Calculations on a surface Ta atom (bonded to 6 N; 2.9 Å below the surface's top heavy atom; one of 12 alike) of bare θ-TaN(0001), ending in Ta with r2SCAN ΔSCF on r2SCAN+rVV10 geometries (remark: its lab check passed, but had no case like this) yield a core-level Ta 4f7/2 binding-energy shift (relative to the substrate's own line) of -0.23 eV, an initial-state part of the Ta 4f7/2 shift (relative to the substrate's own line) of -0.16 eV and a final-state (screening) part of the Ta 4f7/2 shift (relative to the substrate's own line) of -0.07 eV.